crystal, system, functional, remark, apparent activation energy relative to the separated reactants [eV], "E_TS − E_IS, with the adsorbed state as initial state (IS) [eV]", ΔE_r for forming the adsorbed products from the non-interacting reactants [eV], "reaction energy including product desorption, relative to the separated reactants [eV]"
Ru(0001) (clean surface), "reaction [C6H5O]* + Ru(tmm)(CO)3 → [C6H5O]Ru(tmm)(CO)2* + CO (Ru(tmm)(CO)3 = tricarbonyl(trimethylenemethane)ruthenium) at a full inhibitor layer of phenol (bound by phenol → C6H5O* + ½ H2; 2.5 per nm²), in-plane cell area 1.57 nm²", rev-vdW-DF2//r2SCAN+rVV10, not checked against measurements, 1.31, 1.82, 0.87, 1.05